Simulation summary

Within r²SCAN, hydrogen interstitial defect in a-In-Sn-O, In/Sn = 1/1 (OH species in charge state -1, O–Sn bond length 2.07 Å, O–In bond length 2.27 Å, nonbonded H···O 1.59 Å to the next O) (remark: a learned potential made the glass; this method's wavenumbers just missed their lab check) is found to have a ν_O-H (harmonic) of 2895 1/cm, an O–H bond length of 1.006 angstrom and a Bader charge of the hydrogen atom of 0.62 e. Within RPBE on PBEsol geometries, Si on Au's site at the 1/2⟨110⟩ 60° dislocation in Au (space group Fm-3m) (Burgers vector 1/2⟨110⟩, line along ⟨110⟩, glide plane (111), one defect per 8.7 Å of line) (remark: the same calculation in r2SCAN missed its lab check in other metals) is found to have an Eb to the dislocation, positive if attractive of 0.24 eV. Gd-doped polar orthorhombic HfO2 (Pca2₁) with Gd on 6.25% of cation sites and charge-compensating vacancies on 1.56% of O sites (epitaxially strained to the (001) plane of the polar phase at -2% biaxial strain, in its own lowest-energy orientation, single Hf30Gd2O63 SQS) was studied in r²SCAN (remark: not checked against measurements), where its energy above the polar Pca2_1 film equals -23.3 meV per formula unit. Within RPBE//rev-vdW-DF2, the reaction Mo((CH3)3CN)2(N(CH3)2)2(g) + 2 SiH4(g) → MoSi2(s) + (CH3)3CNH2(g) + CH3C(CH2)CH3(g) + 2 CH3NCH2(g) + 9/2 H2(g) + 1/2 N2(g) (remark: this method missed its lab check, putting depositions too far uphill) is found to have an electronic energy of reaction of 0.06 eV, a free energy change of the reaction at 200 °C, 1 bar of each gas of -4.20 eV, a free energy change of the reaction at 300 °C, 1 bar of each gas of -4.99 eV and a free energy change of the reaction at 400 °C, 1 bar of each gas of -5.79 eV. Within r²SCAN, interstitial hydrogen complexed with oxygen-site carbon in polar orthorhombic HfO2 (space group Pca21) (charge +3, at a 3-fold site of O, C1 symmetry, local vibrational mode: the 3rd highest of 5, a bend or wag of H across its bond to C) is found to have a harmonic isotope shift ν(¹³C) − ν(¹²C) for substitution of the defect C atom of -8.5 1/cm. A C atom (in C2H5; bonded to 2 H and C, and to Ti of the surface) of the adsorbed product of the step GaEt3 → GaEt2* + Et* on pristine TiN(100) (adsorbed at a surface density of 0.86 × 10¹⁴ per cm²) was studied in r2SCAN on r2SCAN+rVV10 geometries (remark: the product may have lower forms), where its net Bader charge of the carbon atom in the ground state equals -0.31 e, its q_Bader(C) with the core hole (hole charge included) equals -1.14 e and its gain in QTAIM electron population of the adsorbate due to the core hole (exaggerates the charge transfer) equals 0.60. Within optB86b-vdW on r2SCAN geometries, interstitial beryllium in Ni2Si (space group Pnma) (remark: not checked against measurements) is found to have an E_sol(Be) vs. bulk Be of 2.05 eV. In2O3 in the Ia-3 structure with 1.56% substitution of In by Pb (4.8×10²⁰ cm⁻³) (neutral dopants periodically arranged on sites of symmetry 2 with 6-fold oxygen coordination, undoped lattice constants from r2SCAN, SOC omitted) was studied in r²SCAN (remark: not checked against measurements), where its calculated undoped band-gap energy Eg0 equals 1.647 eV. Within HSE06 ΔSCF on r2SCAN geometries, arsenic-site tellurium in CuAu-type InGaAs2 (In and Ga in alternate (001) planes (the real alloy is mostly random), charge +1, atom: Ga with 3 As at 2.44 to 2.45 Å and 1 Te at 2.73 Å, 2.7 Å from the defect) (remark: such values missed their lab check, which had only other elements; one k-point can split like atoms by about 0.3 eV) is found to have a Ga 2p core-level binding energy shift from the defect-free crystal of 0.45 eV. NiGe (space group Pnma) (MnP-type structure, axes b < a < c, in shear on (010) along [100], other stresses relaxed) was studied in RPBE (remark: the same calculation in r2SCAN missed its lab check), where its τ_ideal (true shear stress, first peak) equals 11.3 GPa. Within HSE06-D3(BJ)//r2SCAN+rVV10, the reaction O-WCl5* + H → O-WCl4* + HCl (ligand's removal by a hydrogen atom; following O-H* + WCl6 → O-WCl5* + HCl; the grafted W is bonded to one O of the surface) on α-cristobalite SiO2(101) with 4.9 single silanols per nm² (1.63 nm² cell) (remark: not checked against measurements) is found to have a reaction energy from separated reactants to separated products of -2.29 eV. a single Zr adatom on the Ru(0001) surface was studied in RPBE (remark: the same calculation in r2SCAN+rVV10 missed its lab check on barriers), where its minimum activation energy for surface diffusion by hopping equals 0.361 eV. the reaction CHCHCCHCO* → CHCHCCH* + CO* on Ir(100) was studied in rev-vdW-DF2 (remark: this method missed its lab check), where its activation energy from the adsorbed reactant equals 0.33 eV. Within r2SCAN+rVV10//rev-vdW-DF2, the reaction Hf(NH3)Cp2Cl* → Hf(NH3)Cp2* + Cl* on Hf/N-terminated HfN(100) (remark: the same calculation in rev-vdW-DF2 missed its lab check) is found to have an activation energy from the adsorbed reactant of 0.41 eV. monoclinic HfO2 of space group P21/c doped with Sc at a 6.25% cation-site fraction and H at a 3.12% anion-site fraction (zero external stress, random alloy modelled by one Hf30Sc2O62H2 SQS) was studied in r2SCAN+rVV10, where its CN_eff(Sc) equals 6.8, its mean Sc bond length equals 2.143 angstrom, its CN_eff(Hf) equals 6.7, its mean Hf bond length equals 2.123 angstrom, its CN_eff(O) equals 3.5 and its mean O bond length equals 2.124 angstrom. Within TASK, C on O's site with added H near the interface of amorphous HfO2 on amorphous InGa3Zn2O8 (6.8 Å into the amorphous InGa3Zn2O8 from interface 2) (remark: one site in one model; the glass itself may hold the carrier; the passivant doesn't stay bonded at the defect; includes a wider rearrangement of the stack; an unsure charge correction; the same calculation in HSE06 missed its lab check) is found to have a thermodynamic charge-state transition energy (+7/-1) measured from the valence band top of amorphous InGa3Zn2O8 of 1.89 eV. the fourth transition state in the aqueous cleavage of the Si-O bond of Si(NH2)(OH)2-OSiH3 (a cluster model of silicon oxynitride) by two HF (3 further explicit waters, etchant at 1 mol/L, its parts already together, associative path; at this point: Si-O breaks) was studied in ωB97M-V/SMD//B3LYP-D4, where its Wiberg index of the scissile Si–O bond to the leaving group equals 0.13, its net atomic charge of the silicon centre from intrinsic atomic orbitals equals 1.93 e and its charge of the departing O atom in the intrinsic atomic orbital basis equals -0.89 e. Within HSE06, O vacancy with added H near the amorphous Al2O3/amorphous SiO2 interface (2.6 Å from interface 1 on the amorphous Al2O3 side) (remark: one site in one model; the glass itself may hold the carrier; includes a wider rearrangement of the stack; an unsure charge correction; this method missed its lab check) is found to have a thermodynamic charge-state transition energy (+1/-1) measured from the valence band top of amorphous Al2O3 of 4.62 eV. Al on La's site next to Hf on La's site in hexagonal La2O3 (space group P-3m1) (charge -1, atom: Hf with 5 O at 2.04 to 2.34 Å and 1 Al at 3.14 Å, part of the defect) was studied in HSE06 ΔSCF on r2SCAN geometries (remark: such values missed their lab check, which had only other elements; the frozen core may make Hf's shifts 10 to 20% too large), where its Hf 4f core-level shift with respect to Hf_La in the +1 charge state equals -1.52 eV. Within transition-state theory on PBEsol with r2SCAN+rVV10's prefactor, a single Cu atom adsorbed on Al(111) at a biaxial strain of −3% (remark: not checked against measurements; only a scale, as the barrier is under 3 kT) is found to have a rate constant k_hop(25 °C) per path, easiest direction of 8.9e+11 s⁻¹, a rate constant k_hop(100 °C) per path, easiest direction of 1.1e+12 s⁻¹, a rate constant k_hop(250 °C) per path, easiest direction of 1.3e+12 s⁻¹ and a rate constant k_hop(400 °C) per path, easiest direction of 1.5e+12 s⁻¹. acetic acid-induced Ga–N scission in Ga(OH)2(H2O)-NHGa(OH)2(H2O) (a cluster mimicking GaN) in aqueous medium (3 extra explicit H2O, [etchant] = 1 M, incoming ligand coordinates to the metal first) was studied in r2SCAN-D4/SMD//B3LYP-D4 (remark: this method missed its lab check; the metal has fewer neighbors than in many solids, so may react far more easily than its film; the metal may hold too few waters; ωB97M-V's barriers on metals are below measured ones; forms with a further bridge, which can be much lower, were left out), where its ΔG‡(25 °C, largest rise from reactants or any earlier minimum) equals 53.5 kJ/mol and its decadic logarithm of the Eyring–Polanyi rate per bond in s⁻¹ at 25 °C with etchant at 1 mol dm⁻³ equals 3.4. N on O's site next to a vacancy of O in MgO (space group Fm-3m) (charge 0, spin 1/2, about C2v symmetry, nucleus: Mg with 5 O at 2.02 to 2.09 Å, with the most spin, mean of 2 alike) was studied in PBEsol on HSE06 geometries (remark: the isotropic part lacks core polarization), where its isotropic part of the ²⁵Mg hyperfine tensor equals -15.3 MHz and its b(²⁵Mg) = (A∥ − a)/2 equals -1.46 MHz. a Si3≡Si• dangling bond near the HfSiO4/Si(001) interface (0.6 Å into the Si from interface 1, the upper (001) face of Si against HfSiO4, total charge -1, reaction: Si-H + H in a bond of the channel → bare Si + H2) was studied in r²SCAN (remark: one path at one site in one model; the bonds that change differ from those named; the same calculation in HSE06 missed its lab check), where its energy of the initial state relative to the neutral dangling bond alone, H2 in the gas and an electron at the conduction edge of Si equals 0.03 eV, its energy of the transition state relative to the neutral dangling bond alone, H2 in the gas and an electron at the conduction edge of Si equals 0.86 eV and its energy of the final state relative to the neutral dangling bond alone, H2 in the gas and an electron at the conduction edge of Si equals 0.01 eV. A molybdenum vacancy complexed with sulfur-site phosphorus in 2H-MoS2 (2H polytype, at the measured lattice, charge -3, C1 but nearly Cs symmetry) was studied in r²SCAN (remark: the structure may be metastable in r2SCAN), where its P–S bond length at the defect equals 2.084 angstrom and its total magnetic moment (spin contribution) equals 0 μ_B. F migration along a Σ3 [1-10](112) symmetric tilt boundary of bcc-Mo was studied in RPBE (remark: the same calculation in r2SCAN missed its lab check), where its segregation energy from the energetically most favorable site in bulk molybdenum (negative if exothermic) equals -0.71 eV. GaSb:Si (F-43m, N_Si = 5.5×10²⁰ cm⁻³, 3.12% of Ga sites) (neutral dopant repeated periodically, cell clamped at the dopant-free r2SCAN+rVV10 lattice, SO coupling ignored) was studied in LAK on r2SCAN geometries (remark: not checked against measurements), where its shift of the valence band maximum on doping, referenced to the host atomic cores equals -0.052 eV, its spectral weight PKm(k) of the valence band edge state equals 99 %, its Si contribution to the valence band maximum equals 0.4 %, its doping-induced conduction band edge shift (aligned at the host cores) equals -0.087 eV, its unfolded spectral weight of the conduction band minimum equals 98 % and its atom-projected weight of Si at the conduction band edge EC equals 4.4 %. The nearest metal to an H on metal at interstitial H (charge -1) in low-density non-crystalline InGaZnO4 (mass density 5.53 g/cm³) was studied in LAK on r2SCAN geometries (remark: such values missed their lab check; a learned potential made the glass; most sites include a lasting rearrangement of the glass; most sites probably have a lower form), where its magnitude of the ⁷¹Ga quadrupole coupling constant C_Q, averaged over 8 sites where the metal is Ga equals 22.6 MHz, its minimum absolute ⁷¹Ga quadrupolar coupling constant C_Q among 8 sites where that atom is Ga equals 7.5 MHz, its magnitude of the strongest ⁷¹Ga NMR quadrupolar coupling C_Q among 8 such Ga sites equals 34.0 MHz, its ⁷¹Ga NMR C_Q magnitude spread (1σ, 8 sites where that atom is Ga) equals 9.6 MHz and its ⁷¹Ga mean absolute C_Q over 4 sites bonded to 3 O and 1 H equals 30.3 MHz. Within rev-vdW-DF2, the band of the antisymmetric Si-C stretch of CH3 bonded to Si (2 modes per cell) at the reacting site after the step C-H* + SiMe3(NMe2) → C-SiMe3* + HNMe2 on H-terminated diamond(111) (one H per surface C atom) (0.9 nm² surface cell) (remark: the product may have lower forms) is found to have a mean bond distance of the stretching bonds of 1.910 angstrom. Within DD-RSH-CAM, aluminum-site boron in Al2SbAs (space group P-4m2) (atomically ordered alloy) is found to have an only stable charge state of 0.00 e. Within ωB97M-V/SMD//B3LYP-D4, Si-C scission in Si(OH)F2-CH2SiH3 by 2HF in water (SiC or SiCO cluster model) (associative reaction path, 1 M etchant as a preformed complex, 3 added explicit waters) (remark: this method missed its lab check; the change with temperature is unreliable; B3LYP-D4 and ωB97M-V disagree, so the saddle may be misplaced) is found to have a ΔG‡(80 °C, largest rise from reactants or any earlier minimum) of 143.1 kJ/mol and a log10 of the per-bond transition state theory rate in s⁻¹ at 80 °C with 1 M preformed etchant complex of -8.3. Within LC-ωPBE-D3(BJ)/SMD//B3LYP-D4, Si–H bond breaking in the silicon cluster model Si(SiH3)(OH)2–H by the HF2⁻ anion and NH4⁺ cation in aqueous solution (associative reaction path, 1 M etchant as a preformed complex, 3 added explicit waters) (remark: this method missed its lab check; the change with temperature is unreliable) is found to have a log10 of the per-bond transition state theory rate in s⁻¹ at 80 °C with 1 M preformed etchant complex of 0.9. A Zn atom (bonded to 4 O; 3.94 Å from the defect) at an O vacancy holding two H (charge 0; as two H on metals; the missing O was bonded to 2 In, 1 Ga and 1 Zn; nearest metals In at 2.0 Å, In at 2.2 Å, Ga at 2.3 Å, Zn at 2.8 Å and Ga at 3.3 Å) in amorphous In-Ga-Zn-O (In:Ga:Zn = 3:1:2) was studied in r²SCAN (remark: not checked against measurements; a learned potential made the glass; includes a lasting rearrangement of the glass; with the core hole its sign may differ), where its Zn 1s XPS binding energy shift (initial-state approximation) referenced to the mean of all Zn sites in the defect-free film equals -0.24 eV and its initial-state chemical shift of the Zn 1s XPS binding energy from the same atom's defect-free value equals 0.00 eV.